DD-PBE0 on HSE06 geometries run on wurtzite aluminium nitride, cobalt at the aluminum position, charge 0, spin 2, about Cs symmetry, nucleus: N with 3 Al at 1.88 to 1.91 Å and 1 Co at 1.93 Å, 1.93 Å from the atom with the most spin, mean of 3 alike finished: ¹⁴N isotropic hyperfine coupling constant = 5.44 MHz, ¹⁴N anisotropic hyperfine constant b (A∥ = a + 2b) = 1.46 MHz, quadrupolar coupling constant CQ for nitrogen-14 = 0.67 MHz, net spin within the atom's Voronoi cell = 0.198 electrons